{"formula": "zinc-blende InP", "sg": "F-43m", "case": "P on In's site next to P on In's site, charge -2, atom: P with 3 P at 2.16 to 2.23 Å, part of the defect", "xc": "PBEsol ΔSCF on r²SCAN geometries", "remark": "such values missed their lab check, which had only other elements; one k-point can split like atoms by about 0.3 eV", "P 2p core-level binding energy shift from the defect-free crystal [eV]": 0.77}